Computed values

Formula & Case & Theory & Remark & Result \\
\hline
gas-phase abstraction Ni(tmeda)Cl2 + H → Ni(tmeda)Cl + HCl & tmeda: tetramethylethylenediamine & PW6B95-D3(BJ)//ωB97X-D3(BJ) & the same calculation in ωB97M-V missed its lab check on transition metals' reaction enthalpies & reaction enthalpy ΔH$_{r}$ (298 K) -82.7 kJ/mol \\
gas-phase reaction W(NtBu)2(OiPr)2 → W(NtBu)2H(OiPr) + Me2CO & - & r²SCAN-D4//PBE0-D3(BJ) & not checked against measurements & ΔrH(298 K) 151.2 kJ/mol \\
gas-phase reaction SiBr3Cl → SiBr2Cl + Br & - & ωB97M-V//PBE0-D3(BJ) & - & heat of reaction, ΔH, at 298 K 367.5 kJ/mol \\
gas-phase reaction Al(C2H5)2(dmap) → Al(C2H5)2 + dmap & dmap: 1-dimethylamino-2-propoxide & optB88-vdW//PBE0-D3(BJ) & not checked against measurements & heat of reaction, ΔH, at 298 K 511.0 kJ/mol \\
gas-phase conversion of Al(C$_{2}$H$_{5}$)$_{3}$ to Al(NH$_{2}$NH)(C$_{2}$H$_{5}$)$_{2}$ via protonolysis by N$_{2}$H$_{4}$ with release of C$_{2}$H$_{6}$ & - & r²SCAN-D4//ωB97X-D3(BJ) & - & reaction enthalpy ΔH$_{r}$ (298 K) -120.1 kJ/mol \\
gas-phase reaction Y(NMe2)3 + H2O → Y(NMe2)2(OH) + HNMe2 & - & CCSD(T)//PBE0-D3(BJ) & not checked against measurements & ΔrH(298 K) -73.2 kJ/mol \\
the gas-phase reaction TeF2 + H2O → TeF(OH) + HF & - & ωB97M-V//PBE0-D3(BJ) & not checked against measurements & ΔrH(298 K) 6.3 kJ/mol; G(products) − G(reactants) at 298 K and 1 bar 6 kJ/mol; G(products) − G(reactants) at 500 K and 1 bar 6 kJ/mol; G(products) − G(reactants) at 700 K and 1 bar 5 kJ/mol \\
gas-phase reaction CH3N(CH3)CH2CHCH2 → CH3N(CH3)CHCHCH2 + H & - & CCSD(T)//PBE0-D3(BJ) & not checked against measurements & heat of reaction, ΔH, at 298 K 332.6 kJ/mol \\
gas-phase oxidative addition Rh(MeCp) + HCl → RhH(MeCp)Cl & - & PBE0-D3(BJ)//ωB97X-D3(BJ) & the same calculation in ωB97M-V missed its lab check on transition metals' reaction enthalpies & reaction enthalpy ΔH$_{r}$ (298 K) -199.8 kJ/mol \\
gas-phase reaction SiH3OH → SiHOH + H2 & - & ωB97M(2)//PBE0-D3(BJ) & not checked against measurements & heat of reaction, ΔH, at 298 K 184.6 kJ/mol \\
abstraction reaction WCl$_{5}$ + CH$_{3}$ → WCl$_{4}$ + CH$_{3}$Cl in the gas phase & - & r²SCAN-D4//ωB97X-D3(BJ) & the same calculation in ωB97M-V missed its lab check on transition metals' reaction enthalpies; strong spin-orbit coupling is left out & reaction enthalpy ΔH$_{r}$ (298 K) -64.2 kJ/mol \\
gas-phase reaction AlClF2 → AlF2 + Cl & - & r²SCAN-D4//PBE0-D3(BJ) & not checked against measurements & heat of reaction, ΔH, at 298 K 477.6 kJ/mol \\
gas-phase reaction CH3C(CH3)NCCH → CH3C(CH2)NCCH + H & - & PBE0-D3(BJ) & - & heat of reaction, ΔH, at 298 K 343.6 kJ/mol; entropy of reaction at 298 K and 1 bar 109 J/(mol K) \\
gas-phase reaction MoO2HI → MoO2 + HI & - & CCSD(T)//PBE0-D3(BJ) & not checked against measurements; a large T1 diagnostic & ΔrH(298 K) 314.0 kJ/mol \\
gas-phase reaction SiCl(CH3)3 + SiH3OH → Si(CH3)3(OSiH3) + HCl & second reactant: a molecular model of a lone silanol, in its smallest model; surface modeled: silica & r²SCAN-D4//ωB97X-D3(BJ) & not checked against measurements & reaction enthalpy ΔH$_{r}$ (298 K) -11.9 kJ/mol \\
gas-phase reaction Pt(MeCp)Me3 + H2O → PtMe3(OH) + MeCpH & - & r²SCAN-D4//PBE0-D3(BJ) & not checked against measurements; a structure keeps a stray imaginary mode & ΔrH(298 K) 142.0 kJ/mol \\